With r2SCAN+D3(BJ), we obtain for the Sb$_\text{Hg}$ defect (site 2 of 2) in CuHgSeBr (Pmma, no. 51) (site fraction 1/8) a cell spin magnetic moment of 0.925 Bohr magnetons and a largest local magnetic moment (spin contribution) of 0.178 Bohr magnetons. With DFT-HSE06, we obtain for the In$_\text{Cd}$ defect (next to 3 S and 1 Te) in Cd$_2$Zn$_4$S$_3$Te$_3$ (P3m1, no. 156) (site fraction 1/8) (remark: doubtful) a cell spin magnetic moment of 0.499 Bohr magnetons and a largest local magnetic moment (spin contribution) of 0.149 Bohr magnetons. With DFT-PBEsol, we obtain for Au$_4$GeSb$_3$ (Pm$\bar{3}$m, no. 221) an atomic volume of 22 A^3/atom. Calculations on CsCrSe$_2$ (R3m, no. 160) with PBEsol+DMFT yield a maximum PM-phase persistent d-shell moment of 3.283 Bohr magnetons and a largest instantaneous d-shell moment m$_{inst}$ of 3.475 Bohr magnetons. Calculations on BaIr$_2$PdGa$_4$ (R$\bar{3}$m, no. 166) with optB88-vdW (remark: doubtful: it includes the strain energy of another functional's geometry) yield a formation energy of -0.5 eV per atom. Calculations on Bi substituting for Si in Mn3Fe2Si3 (P63/mcm) (8.33% Bi) with PBEsol+DMFT yield a maximum PM-phase persistent d-shell moment of 3.013 Bohr magnetons and a largest instantaneous d-shell moment m$_{inst}$ of 3.297 Bohr magnetons. With DFT-r2SCAN, we obtain for the Cu$_\text{Hg}$ defect in Hg$_2$Zn$_5$Se$_7$ (Imm2, no. 44) (site fraction 1/4) an energy of substitution of 0.5 eV. Calculations on Mg3ZrPt2 (Pmc21) with DFT (LDA) yield a near-Fermi-level density of states (DOS, window half-width ≈ 0.4 eV) of 0.524 states/eV per atom. Calculations on a neutral Zn-on-Mo antisite in Mo2Zn9Al3 (P-3m1) (42-atom cell) with PBEsol+DMFT yield a maximum PM-phase persistent d-shell moment of 0.031 Bohr magnetons and a largest instantaneous d-shell moment m$_{inst}$ of 1.702 Bohr magnetons. Calculations on Sr$_2$Pd$_3$AgBi$_4$ (P$\bar{4}$m2, no. 115) with DFT-PBEsol yield a near-Fermi-level density of states (DOS, window half-width ≈ 0.4 eV) of 0.430 states/eV per atom. With DFT-PBEsol, we obtain for a (010)-oriented surface of AlCu (P2$_1$/m, no. 11) (thickness t = 6.0 Å) a near-Fermi-level density of states (DOS, window half-width ≈ 0.2 eV) of 0.415 states/eV per atom. Calculations on the Pb$_\text{In}^{0}$ defect in a sheet of In$_2$PbF$_4$ (28-atom host supercell) with DFT-r2SCAN yield a theoretical energy of the lowest unoccupied state relative to the highest occupied state of 0.000 eV. Calculations on a (100)-oriented surface of LiCdPSe$_4$ (I$\bar{4}$, no. 82) (thickness t = 15.4 Å) with HISS+SOC yield a theoretical band gap E$_g$ of 3.3 eV. Calculations on a (11$\bar{2}$0)-oriented surface of FeCo$_3$Pd$_2$ (P3m1, no. 156) (thickness t = 3.9 Å) with DFT-HSE06 yield a near-Fermi-level density of states (DOS, window half-width ≈ 0.2 eV) of 0.212 states/eV per atom and a largest local magnetic moment (spin contribution) of 3.391 Bohr magnetons. Calculations on a (100)-oriented surface of CdSnWO$_6$ (P4$_2$nm, no. 102) (thickness t = 7.3 Å) with DFT-HSE06 yield an average nearest-neighbor distance of 1.905 Å, a vertical distance between the film's topmost and bottommost nuclei of 7.486 Å and a shortest nearest-neighbor distance of 1.762 Å. Calculations on AlGaPSb (Pm) with PBEsol+D3(BJ) yield an atomic volume of 24 A^3/atom.